Simulation summary

## Na7LiO4 (space group P-43m)
PBEsol results
mean electron mass: 0.34 m_e

## NaAlP2Se6 (space group C2)
r2SCAN+D3(BJ)-ATM results
mean electron mass: 0.34 m_e